Simulation summary

O vacancy with added H near the interface of SiO2 on the polar faces of GaN, 0.7 Å inside the a-SiO<sub>2</sub> layer, measured from interface 1 with the Ga-face (0001) of GaN by HISS (remark: one site in one model; a metastable level in HSE06; includes a wider rearrangement of the stack; the same calculation in HSE06 missed its lab check) => defect transition level (0/-1) above E<sub>V</sub> of GaN 2.88 eV
6-monolayer-thick MoS<sub>2</sub> film with AbA/BcB/CaC/AbA/BcB/CaC stacking order, stacking written from the bottom layer up, anion sites capitalized by HSE06-D3(BJ) on r²SCAN+rVV10 geometries (remark: not checked against measurements) => potential step (top vacuum minus bottom vacuum) -255.7 mV, 2D polarization P<sub>z</sub> (+z upward, normal to the layers) -2.264 pC/m
a-TiO<sub>2</sub> with an OH site density of 4.1 sites/nm², reaction [C2H5O]* + HfCl4 → Cl* + [C2H5O]HfCl3 at a full inhibitor layer of ethanol (bound by EtOH + OH* → C2H5O* + H2O; 4.1 per nm²), surface cell area 1.46 nm², p = 10 Pa by transition-state theory on HSE06-D3(BJ)//r²SCAN+rVV10 (remark: not checked against measurements; a higher saddle may lie on the way; no saddle was found; one patch of a glass that a learned potential made; the adsorbed product is only the whole precursor, with a bridging ligand; the products lie above the transition state; with estimated vibrations) => log10(r<sub>net</sub> / s⁻¹) per site at 150 °C, competing reactions neglected -1.0, log10(r<sub>net</sub> / s⁻¹) per site at 250 °C, competing reactions neglected 3.0, log10(r<sub>net</sub> / s⁻¹) per site at 350 °C, competing reactions neglected 4.1
indium gallium zinc oxide (space group P2/m), H interstitial adjacent to an O self-interstitial, Ga and Zn ordered in rows, charge 0, spin 1/2, about C1 symmetry, nucleus: O with 1 H at 0.97 Å, 1 Ga at 1.86 Å and 2 Zn at 1.97 to 2.20 Å, part of the defect, 2.23 Å from the atom with the most spin by r²SCAN on HSE06 geometries (remark: this charge is never the stable one) => nuclear quadrupole coupling constant of ¹⁷O -5.12 MHz, local spin population from Voronoi analysis 0.138 electrons